Simulation summary

* Nb6MnSn [No. 200]: r2SCAN electrons per atom (filled shells, Nb 4d) 4.3, band centre from the Fermi level (filled shells, Nb 4d) -1.98 eV, electrons per atom (filled shells, Mn 3d) 5.5, band centre from the Fermi level (filled shells, Mn 3d) -2.82 eV, electrons per atom (filled shells, Sn 5s) 1.2, band centre from the Fermi level (filled shells, Sn 5s) -8.64 eV
* Zn2MnPuO6 [No. 15]: r2SCAN+U electrons per atom (filled shells, Pu 5f) 4.7, band centre from the valence band top (filled shells, Pu 5f) -1.97 eV, electrons per atom (filled shells, O 2p) 5.0, band centre from the valence band top (filled shells, O 2p) -3.30 eV
* CsAgOsBr6 [No. 149]: r2SCAN+rVV10 electrons per atom (filled shells, Br 4p) 5.4, band centre from the valence band top (filled shells, Br 4p) -2.90 eV
* SnReO4Cl [No. 31]: r2SCAN+rVV10 electrons per atom (filled shells, Sn 5s) 1.8, band centre from the valence band top (filled shells, Sn 5s) -3.39 eV, electrons per atom (filled shells, Sn 5p) 1.0, band centre from the valence band top (filled shells, Sn 5p) -3.09 eV, electrons per atom (filled shells, Re 5d) 3.9, band centre from the valence band top (filled shells, Re 5d) -5.59 eV
* Ti4GaSiC2 [No. 187]: r2SCAN electrons per atom (filled shells, Si 3p) 2.9, band centre from the Fermi level (filled shells, Si 3p) -3.22 eV, electrons per atom (filled shells, C 2p) 3.3, band centre from the Fermi level (filled shells, C 2p) -3.53 eV
* BaAl2SiS6 [No. 1]: r2SCAN electrons per atom (filled shells, Ba 5p) 6.0, band centre from the valence band top (filled shells, Ba 5p) -12.21 eV, electrons per atom (filled shells, Al 3p) 1.6, electrons per atom (filled shells, Si 3p) 2.2, electrons per atom (filled shells, S 3p) 4.8, band centre from the valence band top (filled shells, S 3p) -1.96 eV
* BaAg6In4 [No. 174]: r2SCAN electrons per atom (filled shells, Ba 5p) 6.0, band centre from the Fermi level (filled shells, Ba 5p) -13.83 eV, electrons per atom (filled shells, Ag 4d) 9.8, band centre from the Fermi level (filled shells, Ag 4d) -5.05 eV, electrons per atom (filled shells, In 5s) 1.4, band centre from the Fermi level (filled shells, In 5s) -5.44 eV
* MnIr5 [Amm2]: r2SCAN electrons per atom (filled shells, Mn 3d) 5.6, band centre from the Fermi level (filled shells, Mn 3d) -3.01 eV, electrons per atom (filled shells, Ir 5d) 7.9, band centre from the Fermi level (filled shells, Ir 5d) -3.95 eV
* Sc4SiC2Sb [No. 187]: r2SCAN electrons per atom (filled shells, Sc 3d) 1.7, electrons per atom (filled shells, Si 3p) 3.0, band centre from the Fermi level (filled shells, Si 3p) -2.01 eV, electrons per atom (filled shells, C 2p) 3.5, band centre from the Fermi level (filled shells, C 2p) -2.04 eV, electrons per atom (filled shells, Sb 5s) 1.7
* K4PaPu3S8 [No. 166]: r2SCAN+rVV10 electrons per atom (filled shells, K 3p) 6.0, band centre from the Fermi level (filled shells, K 3p) -15.13 eV, electrons per atom (filled shells, Pa 6d) 2.3, electrons per atom (filled shells, Pa 5f) 1.8, band centre from the Fermi level (filled shells, Pa 5f) -1.58 eV, electrons per atom (filled shells, Pu 6d) 1.9
* DyFe6Ge6 [No. 63]: r2SCAN electrons per atom (filled shells, Ge 4p) 2.9, band centre from the Fermi level (filled shells, Ge 4p) -4.09 eV
* C10H12Br10S8 [P-1]: r2SCAN+rVV10 electrons per atom (filled shells, C 2p) 3.2, electrons per atom (filled shells, H 1s) 0.6, band centre from the valence band top (filled shells, H 1s) -5.74 eV, electrons per atom (filled shells, S 3p) 3.8, electrons per atom (filled shells, Br 4p) 5.1, band centre from the valence band top (filled shells, Br 4p) -2.61 eV